Simulation summary

crystal & space group & method & result \\
\hline
Pd$_{4}$As & P$\bar{4}$2$_{1}$c & r2SCAN & electrons per atom (filled shells, Pd 4d) 9.3; band centre from the Fermi level (filled shells, Pd 4d) -2.62 eV; electrons per atom (filled shells, As 4s) 1.6; band centre from the Fermi level (filled shells, As 4s) -12.21 eV; electrons per atom (filled shells, As 4p) 3.3; band centre from the Fermi level (filled shells, As 4p) -5.00 eV \\
Pr$_{2}$InGe$_{2}$ & P4/mbm & r2SCAN & electrons per atom (filled shells, Ge 4s) 1.3; band centre from the Fermi level (filled shells, Ge 4s) -8.55 eV; electrons per atom (filled shells, Ge 4p) 2.8; band centre from the Fermi level (filled shells, Ge 4p) -2.59 eV \\
K$_{2}$Pd$_{3}$Tl & R$\bar{3}$m & r2SCAN & electrons per atom (filled shells, K 3p) 6.0; band centre from the Fermi level (filled shells, K 3p) -14.68 eV; electrons per atom (filled shells, Pd 4d) 9.5; band centre from the Fermi level (filled shells, Pd 4d) -2.21 eV; electrons per atom (filled shells, Tl 6s) 1.5; band centre from the Fermi level (filled shells, Tl 6s) -7.15 eV \\
TaCoIrCu & F$\bar{4}$3m & r2SCAN & electrons per atom (filled shells, Ta 5d) 4.0; band centre from the Fermi level (filled shells, Ta 5d) -3.22 eV; electrons per atom (filled shells, Co 3d) 7.8; band centre from the Fermi level (filled shells, Co 3d) -1.97 eV; electrons per atom (filled shells, Ir 5d) 8.0; band centre from the Fermi level (filled shells, Ir 5d) -3.39 eV \\
Ru$_{2}$InSi & P4/mmm & r2SCAN & electrons per atom (filled shells, Si 3p) 2.5; band centre from the Fermi level (filled shells, Si 3p) -4.50 eV \\
NpCr2Ge2 & Immm & r2SCAN & electrons per atom (filled shells, Ge 4s) 1.3; band centre from the Fermi level (filled shells, Ge 4s) -9.00 eV; electrons per atom (filled shells, Ge 4p) 3.0; band centre from the Fermi level (filled shells, Ge 4p) -2.93 eV \\
ZrRhZnIn & F-43m & r2SCAN & electrons per atom (filled shells, In 5s) 1.2; band centre from the Fermi level (filled shells, In 5s) -6.64 eV; electrons per atom (filled shells, In 5p) 2.7; band centre from the Fermi level (filled shells, In 5p) -3.09 eV \\
Ce2Zr2O7 & Fd-3m & r2SCAN+U & electrons per atom (filled shells, O 2p) 4.9; band centre from the valence band top (filled shells, O 2p) -4.29 eV \\
Zr$_{5}$Fe$_{4}$Ir & P4/mmm & r2SCAN & electrons per atom (filled shells, Zr 4d) 3.1; band centre from the Fermi level (filled shells, Zr 4d) -2.25 eV; electrons per atom (filled shells, Ir 5d) 8.0; band centre from the Fermi level (filled shells, Ir 5d) -3.45 eV; electrons per atom (filled shells, Fe 3d) 6.8; band centre from the Fermi level (filled shells, Fe 3d) -1.83 eV \\
ZrPd$_{9}$Ga$_{2}$ & P4/mmm & r2SCAN & electrons per atom (filled shells, Ga 4p) 1.9; band centre from the Fermi level (filled shells, Ga 4p) -3.78 eV \\
PbTiO$_{3}$ & P2$_{1}$/c & r2SCAN & electrons per atom (filled shells, Pb 6s) 1.8; band centre from the valence band top (filled shells, Pb 6s) -5.62 eV; electrons per atom (filled shells, Pb 6p) 0.9; band centre from the valence band top (filled shells, Pb 6p) -3.33 eV; electrons per atom (filled shells, Ti 3d) 2.0; band centre from the valence band top (filled shells, Ti 3d) -3.59 eV \\
CaZn$_{5}$Ga$_{7}$ & Imm2 & r2SCAN & electrons per atom (filled shells, Zn 3d) 9.9; band centre from the Fermi level (filled shells, Zn 3d) -8.10 eV; electrons per atom (filled shells, Ga 4s) 1.4; band centre from the Fermi level (filled shells, Ga 4s) -6.07 eV; electrons per atom (filled shells, Ga 4p) 2.5; band centre from the Fermi level (filled shells, Ga 4p) -4.15 eV \\
ZnSiP & C2/m & r2SCAN & electrons per atom (filled shells, Zn 3d) 10; band centre from the valence band top (filled shells, Zn 3d) -7.81 eV; electrons per atom (filled shells, Si 3p) 2.7; band centre from the valence band top (filled shells, Si 3p) -4.77 eV; electrons per atom (filled shells, P 3p) 4.4; band centre from the valence band top (filled shells, P 3p) -3.80 eV \\
Ac$_{2}$MnIrO$_{8}$ & P$\bar{1}$ & r2SCAN+U & electrons per atom (filled shells, Ir 5d) 6.1; band centre from the valence band top (filled shells, Ir 5d) -4.74 eV; electrons per atom (filled shells, O 2p) 4.7; band centre from the valence band top (filled shells, O 2p) -2.99 eV \\
MnSO3 & R-3 & r2SCAN+U & electrons per atom (filled shells, Mn 3d) 5.2; band centre from the valence band top (filled shells, Mn 3d) -2.46 eV; electrons per atom (filled shells, S 3p) 2.1; band centre from the valence band top (filled shells, S 3p) -5.76 eV; electrons per atom (filled shells, O 2p) 5.0; band centre from the valence band top (filled shells, O 2p) -4.28 eV \\
C5H10N2S5 & P-1 & r2SCAN+rVV10 & electrons per atom (filled shells, S 3p) 4.0; band centre from the valence band top (filled shells, S 3p) -2.28 eV \\
Cs2Cd2AsP & P4mm & r2SCAN+rVV10 & electrons per atom (filled shells, Cs 5p) 5.9; band centre from the valence band top (filled shells, Cs 5p) -9.74 eV; electrons per atom (filled shells, Cd 4d) 10; band centre from the valence band top (filled shells, Cd 4d) -8.66 eV; electrons per atom (filled shells, As 4s) 1.8; band centre from the valence band top (filled shells, As 4s) -10.13 eV \\
Na$_{5}$EuTaAs$_{4}$ & Cc & r2SCAN+rVV10 & electrons per atom (filled shells, As 4p) 4.2; band centre from the valence band top (filled shells, As 4p) -2.44 eV \\
Fr2AgAmCl6 & Fm-3m & r2SCAN+rVV10 & electrons per atom (filled shells, Ag 4d) 9.9; band centre from the valence band top (filled shells, Ag 4d) -2.26 eV; electrons per atom (filled shells, Am 6d) 1.9; electrons per atom (filled shells, Am 5f) 6.3; band centre from the valence band top (filled shells, Am 5f) -0.78 eV; electrons per atom (filled shells, Cl 3p) 5.5 \\
AgScF4 & P21/c & r2SCAN & electrons per atom (filled shells, Ag 4d) 9.9; band centre from the valence band top (filled shells, Ag 4d) -1.13 eV; electrons per atom (filled shells, Sc 3d) 1.0; band centre from the valence band top (filled shells, Sc 3d) -5.30 eV; electrons per atom (filled shells, F 2p) 5.6; band centre from the valence band top (filled shells, F 2p) -4.53 eV \\
C24H28LiN8PrS4 & #82 & r2SCAN+rVV10 & electrons per atom (filled shells, Pr 5d) 1.5; band centre from the valence band top (filled shells, Pr 5d) -2.01 eV; electrons per atom (filled shells, C 2p) 2.7; band centre from the valence band top (filled shells, C 2p) -5.37 eV; electrons per atom (filled shells, N 2p) 3.6; band centre from the valence band top (filled shells, N 2p) -4.31 eV \\
RhPdGe & F$\bar{4}$3m & r2SCAN & electrons per atom (filled shells, Ge 4p) 2.6; band centre from the Fermi level (filled shells, Ge 4p) -4.16 eV \\
FrCrF4 & P-62m & r2SCAN+U & electrons per atom (filled shells, Cr 3d) 3.9; band centre from the valence band top (filled shells, Cr 3d) -2.15 eV; electrons per atom (filled shells, F 2p) 5.7; band centre from the valence band top (filled shells, F 2p) -3.54 eV \\
ScRh$_{2}$Ge & P4/mmm & r2SCAN & electrons per atom (filled shells, Sc 3d) 1.8; band centre from the Fermi level (filled shells, Sc 3d) -3.43 eV; electrons per atom (filled shells, Rh 4d) 8.4; band centre from the Fermi level (filled shells, Rh 4d) -3.19 eV; electrons per atom (filled shells, Ge 4s) 1.4; band centre from the Fermi level (filled shells, Ge 4s) -9.77 eV \\
Rb$_{2}$HfS$_{3}$ & Cmcm & r2SCAN+rVV10 & electrons per atom (filled shells, Rb 4p) 6.0; band centre from the valence band top (filled shells, Rb 4p) -10.37 eV; electrons per atom (filled shells, Hf 5d) 2.7; electrons per atom (filled shells, S 3p) 4.9; band centre from the valence band top (filled shells, S 3p) -1.67 eV \\
La2Zn3Ga4Sn & P-4m2 & r2SCAN & electrons per atom (filled shells, La 5d) 2.3; band centre from the Fermi level (filled shells, La 5d) -2.65 eV; electrons per atom (filled shells, La 4f) 0.2; band centre from the Fermi level (filled shells, La 4f) -1.57 eV; electrons per atom (filled shells, Zn 3d) 9.9; band centre from the Fermi level (filled shells, Zn 3d) -7.87 eV \\
ZnGaAl$_{4}$ & Cmcm & r2SCAN & electrons per atom (filled shells, Zn 3d) 9.9; band centre from the Fermi level (filled shells, Zn 3d) -7.90 eV; electrons per atom (filled shells, Ga 4s) 1.2; band centre from the Fermi level (filled shells, Ga 4s) -5.71 eV; electrons per atom (filled shells, Ga 4p) 2.0; band centre from the Fermi level (filled shells, Ga 4p) -3.61 eV \\
Hg$_{6}$Ge$_{2}$O$_{7}$ & C2/m & r2SCAN & electrons per atom (filled shells, Hg 5d) 9.9; band centre from the valence band top (filled shells, Hg 5d) -5.44 eV; electrons per atom (filled shells, Ge 4s) 0.5; band centre from the valence band top (filled shells, Ge 4s) -7.56 eV; electrons per atom (filled shells, Ge 4p) 1.0; band centre from the valence band top (filled shells, Ge 4p) -4.37 eV \\
Y$_{2}$Ni$_{2}$Ga & Immm & r2SCAN & electrons per atom (filled shells, Ga 4p) 2.6; band centre from the Fermi level (filled shells, Ga 4p) -2.53 eV \\
Sc$_{4}$Ni$_{2}$CuAg & R$\bar{3}$m & r2SCAN & electrons per atom (filled shells, Sc 3d) 1.9; band centre from the Fermi level (filled shells, Sc 3d) -1.95 eV; electrons per atom (filled shells, Ni 3d) 8.9; band centre from the Fermi level (filled shells, Ni 3d) -1.95 eV; electrons per atom (filled shells, Cu 3d) 9.7; band centre from the Fermi level (filled shells, Cu 3d) -3.51 eV \\
LaGdCu2O2Se2 & P4mm & r2SCAN & electrons per atom (filled shells, Gd 4f) 7.1; band centre from the valence band top (filled shells, Gd 4f) -4.82 eV; electrons per atom (filled shells, Cu 3d) 9.8; band centre from the valence band top (filled shells, Cu 3d) -2.11 eV; electrons per atom (filled shells, O 2p) 4.7; band centre from the valence band top (filled shells, O 2p) -3.86 eV \\
Be$_{2}$Si$_{2}$As$_{3}$P & C2 & r2SCAN & electrons per atom (filled shells, Si 3p) 2.4; electrons per atom (filled shells, As 4s) 1.4; band centre from the valence band top (filled shells, As 4s) -11.17 eV; electrons per atom (filled shells, As 4p) 3.6; band centre from the valence band top (filled shells, As 4p) -3.20 eV; electrons per atom (filled shells, P 3p) 3.6 \\